DFT results

According to r2SCAN+rVV10, rutile TiO2 ((111) film clamped to the lattice of MoO2, space group C2/c) (remark: not checked against measurements) has an average Ti bond length of 1.939 Å, a length of the shortest bond to any titanium atom of 1.828 Å, an effective CN of Ti atoms of 5.4, a maximum displacement d_max of Ti from its ideal site of 0.24 Å and a maximum displacement d_max of O from its ideal site of 0.05 Å.

According to scalar-relativistic PBE0, an isolated pair of neutral Rh and In atoms (lowest electronic state found, classical scattering by the repulsive part of the potential, by centre-of-mass energy) (remark: not checked against measurements) has a diffusion cross-section Q⁽¹⁾ at E = 100 eV of 5.23 Å², a diffusion cross-section Q⁽¹⁾ at E = 300 eV of 3.36 Å², a diffusion cross-section Q⁽¹⁾ at E = 1000 eV of 1.88 Å² and a diffusion cross-section Q⁽¹⁾ at E = 3000 eV of 1.04 Å².

According to optB88-vdW//rev-vdW-DF2, the reaction OH* → H* + O* on Co/Si-terminated CoSi(100) precovered with 15.4 Si per nm² (surface cell area 1.17 nm²) (remark: not checked against measurements; the surface itself rearranges; the layer rearranges into a higher form than its reference, and a lower one may exist) has a reaction energy at infinite separation of the adsorbed species of -0.63 eV.

According to harmonic transition-state theory on optB88-vdW//rev-vdW-DF2, the surface reaction NiCl₂* + SiCl₃* ⟶ NiCl* + SiCl₄* on the Si-terminated NiSi₂(111) slab (remark: the same calculation in rev-vdW-DF2 missed its lab check on barriers; only an estimate, as no saddle converged; further bonds break past the saddle) has a common logarithm of the rate constant of the back reaction in s⁻¹ per site, at 300 °C and unit coverages of 8.2.

At the scalar-relativistic r2SCAN level, an isolated neutral Mo–Te atom pair (lowest-lying state found, measured from the free-atom dissociation limit) (remark: not checked against measurements) shows an interaction potential at an internuclear distance of 0.35 Å of 8491.8 eV, an interaction potential at an internuclear distance of 0.4 Å of 5833.0 eV, an interaction potential at an internuclear distance of 0.45 Å of 4193.1 eV, an interaction potential at an internuclear distance of 0.5 Å of 3118.3 eV, an interaction potential at an internuclear distance of 0.6 Å of 1794.8 eV and an interaction potential at an internuclear distance of 0.7 Å of 1038.7 eV.

According to r2SCAN with HSE06 band edges, interstitial Cu in rutile TiO2 (P42/mnm) (remark: a further charge may be stable; a lower state may be missing) has a most positive stable charge state of 3 e and a lowest stable charge state q of 0.00 e.

At the harmonic transition-state theory on optB88-vdW//rev-vdW-DF2 level, COH* → OH* + C* on Si-terminated TaSi₂(10-12) (remark: the same calculation in rev-vdW-DF2 missed its lab check on barriers) shows a log10 of the forward rate coefficient in s⁻¹ at 200 °C of 6.5, a log10 of the forward rate coefficient in s⁻¹ at 300 °C of 7.5 and a log10 of the forward rate coefficient in s⁻¹ at 400 °C of 8.3.

At the HSE06 ΔSCF on r2SCAN+rVV10 geometries level, a C atom (in C5HF6O2, which has no bond to the surface; bonded to O and 2 C; one of 2 alike) of reacted hexafluoroacetylacetone (enol) (split into C5HF6O2 (with no bond to the surface) and H (on N)) on AlN(0001) with 0.75 ML NH₂ and 0.25 ML NH₃ together capping every top Al atom (θ = 1.00 nm⁻²) (remark: its lab check passed, but had no case like this; the slab has an unscreened polarization field; the slab's own field lowers the top's lines by roughly 0.55 eV against the substrate's; other products may be lower) shows a C 1s BE (vs. E_vac of the adsorbate-free surface, one-point calibration to experiment) of 291.13 eV.